- CTe2 (P42/mnm): vdW-DF-cx orientationally averaged effective hole mass (harmonic average) 0.405 m₀
- PdAuIn (I4mm): r²SCAN-L E_f -0.32 eV per atom
- CrVCo4Al2 (R-3m): PET-OMat-S (machine-learned potential) E_f -0.35 eV per atom
- Ti3Rh2Cu (P-3m1): r²SCAN ρ 7.795 g cm⁻³, mean nearest-neighbour distance 2.654 Å, a 4.344 Å, c 5.383 Å, average Rh-site bond length (11 nearest neighbors) 2.776 Å
- NbMoWReSe8 (Pmm2), under biaxial strain of +0.75% in the (010) plane: rVV10 average volume per atom 21.7 Å3/atom
- Ta3TiC2Pb2 (P3m1): HSE06 E_f -0.40 eV per atom
- Pb2CdZnSe4 (Pm), at 1 GPa: HSE06 largest Zn–ligand distance in the first coordination shell 2.505 Å, (V − V0)/V0 -3.902 %
- Ge2TeS3 (C2), +0.5% [010] uniaxial strain: HSEsol energy at which optical absorption first reaches 10 per micrometre 3.101 eV, reflectance at 589 nm 21.09 %, refractive index n (λ = 589 nm) 2.699, extinction coefficient k at 589 nm 0.000, refractive index n (λ = 193 nm) 2.027, extinction coefficient k at 193 nm 1.857
- UIrSi2 (Immm): PBEsol+SOC (remark: doubtful) net spin moment 0.26 μB per atom
- MgSn2O3 (C2/m), -2% biaxial strain in the (001) plane: r²SCAN+rVV10 calculated Eg (direct) 2.134 eV
- Ir2CoPt (P4mm), spins 90° spiral: HSE06 calculated bandgap energy 0.00 eV
- NdRh6Ge4 (P-6m2), at 16 GPa: SG4 reflectance at 589 nm 53.06 %, refractive index n (λ = 193 nm) 1.964, extinction coefficient k at 193 nm 1.931
- RuAgF6 (P-31c): SevenNet-0 (machine-learned potential) VRH shear modulus G 6.33 GPa, Young's modulus (Voigt–Reuss–Hill average) 15.72 GPa, C11 16.33 GPa, C12 5.08 GPa, C13 7.39 GPa, C33 20.47 GPa
- SrCaRu2O6 (C2/m): r²SCAN E_f -1.98 eV per atom
- YCuZnAl2 (I4mm): LDA calculated bandgap energy 0.00 eV
- ScV2B6 (P6_3/mmc): HSEsol DOS within ~0.4 eV of EF 0.214 states/eV per atom